DFT results

PBEsol predicts that lanthanum nickel oxide (La₂Ni₂O₅) in C2/c has a D(E) averaged from about 0.4 eV below to about 0.4 eV above EF of 0.261 states/eV per atom, a spin polarization ratio near the Fermi energy of -37.17 % and a highest spin magnetic moment among all atomic sites of 0.940 μ_B.